Simulation summary

zinc-blende AlP, iridium at the aluminum position by DD-RSH-CAM => nearest-neighbour Ir–P distance, charge state +2 2.27 Å, distance of the Ir atom from the lattice site, charge +2 0.05 Å, nearest-neighbour Ir–P distance, charge state +1 2.28 Å, distance of the Ir atom from the lattice site, charge +1 0.06 Å, nearest-neighbour Ir–P distance, charge state 0 2.29 Å, distance of the Ir atom from the lattice site, charge 0 0.21 Å
Ga3AlP4 (P-43m), Ir on Ga's site, an ordered alloy by HSE06 => nearest-neighbour Ir–P distance, charge state +2 2.26 Å, distance of the Ir atom from the lattice site, charge +2 0.01 Å, nearest-neighbour Ir–P distance, charge state +1 2.28 Å, distance of the Ir atom from the lattice site, charge +1 0.10 Å, nearest-neighbour Ir–P distance, charge state 0 2.28 Å, distance of the Ir atom from the lattice site, charge 0 0.24 Å